| crystal | symmetry | system | method | remark | result |
|---|---|---|---|---|---|
| Pd2Ni2GeSi3 | Pm | - | PBE | - | cell volume per atom 14 Å^3/atom |
| LaFeNi$_4$ | P$\bar{6}$m2 | +2.25% biaxial strain in the (0001) plane | PBEsol | - | lattice strain Δd/d$_0$ of the (0001) planes -1.671 % |
| FeOCl | P2/c | +1% uniaxial strain along [100], other dimensions held | LDA | - | total magnetic moment per atom 0.0 μB/atom |
| TaNbS$_2$F$_4$ | P4/mmm | -1% uniaxial strain along [100] | PBE | - | computed E$_{gap}$ 0.0 eV |
| CsGeI$_2$Br | Pmmm | +2% biaxial strain in the (001) plane | PET-OMAD-S (machine-learned potential) | - | cell volume per atom 38 Å^3/atom |
| cubic barium calcium tungstate | - | -1.6% biaxial strain in the (001) plane | PBEsol | - | conduction-band effective mass 0.79 m_e |
| VCrAs2Cl2 | P-6m2, hexagonal | ε = +1% along [11-20], all other strain components zero | LDA | - | spin polarisation near the Fermi level 29.97 % |
| ordered Sr0.5Ba0.5HfO3 | Fm-3m, No. 225 | - | PBE | doubtful | harmonic average of the effective mass of holes over crystal directions 1.158 m_e |
| Ca2Zn3O5 | Immm | - | CHGNet 0.3.0 (machine-learned potential) | without LO-TO splitting | highest Γ-point phonon frequency 601 1/cm |
| NbMoS$_2$Se$_2$ | P$\bar{6}$m2 | -1.5% biaxial strain in the (0001) plane | GFN1-xTB (tight binding) | doubtful: it relaxed to a cell whose proportions differ from the given one's by over 8% | cell volume per atom 17 Å^3/atom |
| HfZrN | Cmmm | - | PBEsol | without LO-TO splitting | highest Γ-point phonon frequency 567 1/cm |
| MoNbN$_2$ | P4/mmm | - | PW91 | - | average DOS within approximately ±0.2 eV of the Fermi level 0.613 states/eV per atom |